Zr2ScN (P63/mmc) was studied in r2SCAN, where its DOS near EF (about ±0.2 eV) equals 0.955 states/eV per atom.
Within PBEsol, V6Cu3Ag (Amm2) (+2% biaxial strain parallel to (100), zero out-of-plane strain) is found to have a DOS near EF (about ±0.2 eV) of 0.837 states/eV per atom, an elastic strain energy of 12.55 meV atom⁻¹ and an average in-plane stress (σxx + σyy)/2 (tensile > 0) of 7.418 GPa.
Within PBEsol, Chevrel-phase NpMo6Se8 (R-3) (+1.5% biaxial strain parallel to (0001)) is found to have a DOS near EF (about ±0.4 eV) of 0.666 states/eV per atom, a spin polarisation near the Fermi level of 58.40 %, a maximum atom-resolved spin moment of 3.728 μ_B, an elastic strain energy of 3.474 meV atom⁻¹ and an average in-plane stress (σxx + σyy)/2 (tensile > 0) of 1.900 GPa.
Within rev-vdW-DF2, CoZr4N5 (I4/m) (ferromagnetic) is found to have a magnetization M of 0.24 μB per atom.